Computed values

## monoclinic HfO2 (P21/c), interstitial N next to interstitial N, charge -1, spin 1/2, about Ci symmetry, nucleus: O with 4 Hf at 2.13 to 2.24 Å, 3.97 Å from the atom with the most spin, mean of 2 alike
r²SCAN on HSE06 geometries results
remark: in a test radical the isotropic part was over 25% off the all-electron value
¹⁷O A_iso: -3.70 MHz
electron–nuclear dipolar coupling constant T for ¹⁷O (A∥ = A_iso + 2T): -1.29 MHz

## V_O + S near the interface of a-Al2O3 on a-InGaZnO4, 0.4 Å into the a-Al2O3 from interface 2
HSE06 results
remark: one site in one model; includes a wider rearrangement of the stack; an unsure charge correction; a lower structure may be missing; its depth differs with its charge; not checked against measurements
energy required to remove the S atom to a free atom, with the Fermi level at the VBM of amorphous InGaZnO4: 5.17 eV

## a-ZrO2-coated a-Al2O3, O vacancy (charge +2; 3.1 Å into the amorphous Al2O3 from the interface; nearest its centre are O at 1.2 Å, Al at 1.7 Å and Al at 1.9 Å) in a stack
PBEsol on HSE06 geometries results
remark: atoms' shifts narrowly missed their lab check; one small model of the interface; includes a wider rearrangement of the stack; atoms move off their sites; the defect has rebonded away from its first site
initial-state Al 2p binding energy shift due to the defect, for a single atom 3.0 Å from the defect centre: 0.68 eV
initial-state O 1s binding energy shift due to the defect, for a single atom 3.0 Å from the defect centre: 0.27 eV
initial-state Al 2p binding energy shift due to the defect, for a single atom 3.4 Å from the defect centre: 0.21 eV
defect-induced O 1s XPS binding energy shift in the initial-state approximation for the one atom of the lower-valued of 2 types located 3.5 Å from the center of the defect: 0.05 eV
defect-induced ΔEB(O 1s) (initial state, one atom 3.5 Å from the defect center, higher of 2 distinct values there): 1.14 eV

## amorphous Si3N4 surface with 4.3 NH2 nm⁻² and 4.3 NH nm⁻², reaction N-H* + SiMe2(nBu)(NMe2) → N-SiMe2(nBu)* + HNMe2 (SiMe2(nBu)(NMe2) = butyl(dimethylamino)dimethylsilane), slab cell with a surface area of 2.33 nm²
r²SCAN+rVV10 results
remark: one patch of a glass that a learned potential made; the slab has a lower form
H–N separation at the saddle point for the bond that forms: 1.05 Å
Si–N separation at the saddle point for the bond that forms: 2.42 Å
dTS(N–H) of the bond cleaved in the reaction: 1.76 Å
dTS(Si–N) of the bond cleaved in the reaction: 1.90 Å
lower bound on ν_imag of the transition state: 121 cm⁻¹
ΔE_ZPE of the transition state with respect to the isolated reactants: 0.10 eV

## intact N2 molecule in the interstitial space of amorphous In–Ga–Zn oxide (In/Ga/Zn = 2/1/3), site beside a cavity, molecular N2 when q = 0, no metal–N bond at either end, n-type limit with EF at the CBM, vs. N2 gas
r²SCAN results
remark: a learned potential made the glass; not checked against measurements; without dispersion; one site in one model
E_f (q = 0): 0.54 eV

## MoO(NH2)* decomposition to MoO(NH)* + H* over Mo/N-terminated β-Mo2N(001)
r²SCAN+rVV10//rev-vdW-DF2 results
remark: the same calculation in rev-vdW-DF2 missed its lab check; the program warned about an electronic state
Ea from the adsorbed reactant: 1.22 eV

## tantalum cluster containing 5 atoms, supported on tungsten(110), unreacted with the surface
RPBE results
remark: the same calculation in r2SCAN+rVV10 missed its lab check
energy of the heaped or upright form less the flat-lying form: 1.52 eV

## fcc Co(100)
RPBE results
E_vac − EF: 4.4 eV

## B19 MoRh (Pmma), r2SCAN structure, axes b < a < c
PBEsol results
remark: the lattice has imaginary phonons at 295 K in one or more functionals
ρ₀λ product along a (constant mean free path approximation): 6.58 ×10⁻¹⁶ Ω m²
resistivity–mean free path product for transport along b, constant-λ approximation: 5.35 ×10⁻¹⁶ Ω m²
resistivity–mean free path product for transport along c, constant-λ approximation: 7.68 ×10⁻¹⁶ Ω m²
resistivity-mean free path product ρλ in the constant-λ approximation (from the orientationally averaged conductivity): 6.39 ×10⁻¹⁶ Ω m²

## Mo (Im-3m), As on Mo's site at the top of the slip by 1/2[1-11] on (110)
r²SCAN results
remark: not checked against measurements; the reference site may not be converged
segregation energy at the site closest to the fault plane (negative = bound): -0.948 eV
change in fault energy per 1% of sites, estimated for a dilute random solid solution: -41.9 mJ/m²

## pristine aluminum (111) substrate
r²SCAN on r²SCAN+rVV10 geometries results
E_vac − EF: 4.1 eV

## amorphous In-Ga oxide (In:Ga = 1:5), O atom (neighbours Ga at 1.80 Å (which has 4 O), Ga at 1.85 Å (5 O), Ga at 1.93 Å (5 O)), defect-free, quenched sample 1
LAK ΔSCF on r²SCAN geometries results
remark: not checked against measurements; a learned potential made the glass
O 1s BE shift vs. mean O BE of the defect-free film: -0.20 eV

## amorphous SiO2 with 4.1 Si-CH3 per nm², Cl atom (bonded to C of the surface) of reacted Cl2 (split into CH3Cl (with CH3 from the slab, with no bond to the surface) and Cl (on Si)), coverage 0.69 per nm²
PBEsol ΔSCF on r²SCAN+rVV10 geometries results
remark: not checked against measurements; one small patch, and a learned potential made the glass; other products may be lower
Cl 2p3/2 core-electron binding energy shift (ΔCEBE) relative to Cl bound to Cl in an isolated Cl2 molecule: -2.87 eV

## AlN(10-10) surface with each top-layer Al capped by one NH2 and each top-layer N by one H, band of the rock of NH2 bonded to Al (mixed with the wag of NH2 bonded to Al; the lower in wavenumber of 2 such; 4 modes per cell) at the reacting site after the step N-H* + HfCl4 → N-HfCl3* + HCl, A_cell = 0.9 nm²
HSE06-D3(BJ) results
remark: the product may have lower forms; less sure, as it couples to atoms that were held
intensity-weighted centroid of the harmonic frequencies: 693 cm⁻¹

## hexagonal ZrCuGa (P63/mmc), r2SCAN-relaxed structure
LAK + Boltzmann transport with a constant relaxation time results
remark: the same calculation in r2SCAN missed its lab check on Hall coefficients for a constant mean free path; the lattice has imaginary phonons at 295 K in one or more functionals
ordinary low-field Hall coefficient RH for B ∥ a at 295 K (negative for electrons): 0.342 ×10⁻¹⁰ m³/C
low-field ordinary RH (295 K, H ∥ c): 5.69 ×10⁻¹⁰ m³/C
orientation-averaged normal Hall coefficient at 295 K (low field, negative for n-type conduction): 2.12 ×10⁻¹⁰ m³/C

## dissociative electron ionisation of an isolated CClBrI molecule giving neutral CClBr, I⁺ and 2 outgoing electrons
CCSD(T)//ωB97X-D3(BJ) results
remark: not checked against measurements
reaction threshold energy from thermochemistry at 0 K: 11.84 eV